DFT results

When the gas-phase protolysis CrO2Cl2 + CH3OH → CrO2(CH3O)Cl + HCl is calculated with r²SCAN-D4//ωB97X-D3(BJ) (remark: the same calculation in ωB97M-V missed its lab check on transition metals' reaction enthalpies), the reaction enthalpy at 298 K is -13.9 kJ/mol. We ran r²SCAN on r²SCAN+rVV10 geometries on a surface N atom (bonded to 2 Si, and to Si of the adsorbate; 0.2 Å below the adsorbate-free surface's top heavy atom; one of 2 alike) beside reacted trisilylamine (split into H6NSi3 (on N and Si) and 3 × H (on Si)) on adsorbate-free β-Si$_3$N$_4$(0001) (at a coverage of 0.67/nm²) (remark: the surface is metastable, as it has a lower form; other products may be lower) and found that its Bader charge of N (ground state) is -2.27 e, its Bader charge of N (with the core hole, counting its charge) is -1.72 e and its range of the initial-state N 1s shifts over the like atoms (highest less lowest) is 0.09 eV. We ran RPBE//rev-vdW-DF2 on COOH on Cp-precovered Mo(321) (2.4 Cp/nm²) (surface cell area 1.67 nm²) (remark: the same calculation in rev-vdW-DF2 missed its lab check on clean surfaces; the layer has a lower arrangement that the search missed; the clean surface's cell may differ in width) and found that its change in adsorption energy from the clean surface (positive if weaker) is 0.62 eV. We ran HSE06-D3(BJ)//r²SCAN+rVV10 with a ωB97M-V cluster correction on the etch step (*Si)(*SiH)2Si• + CF4(g) → (*Si)(*SiH)2SiF + CF3(g) (the dangling bond taking F from CF4) on (110)-oriented silicon in which every top surface atom carries one H atom (1.25 nm² surface cell) (remark: r2SCAN+rVV10 missed its lab check on barriers; semilocal DFT tends to lower or remove radicals' barriers) and found that its activation barrier (from the adsorbed state) is 1.65 eV, its transition-state energy (relative to the separated reactants) is 1.53 eV, its reverse barrier (from the adsorbed products) is 1.87 eV and its overall barrier (largest rise from any state to a later one, desorption included) is 1.65 eV.